First-principles data

Formula	Case	Theory	Remark	Change in Gibbs energy on reaction at 25 °C [kJ/mol]
process HF + SiF2(OSiH3)2 → SiF3(OSiH3) + SiH3(OH) in the aqueous phase	undissociated species, c = 1 mol/L, pure H2O as implicit solvent only	LC-ωPBE-D3(BJ)/SMD//B3LYP-D4	checked against only a few measurements; the continuum hydrates HF too weakly	-9.1
the aqueous reaction SiH(NH2)3 + H2O → Si(OH)(NH2)3 + H2	undissociated molecules at 1 mol/L in pure water, no explicit solvent	LC-ωPBE-D3(BJ)/SMD//B3LYP-D4	checked against only a few measurements	-85.8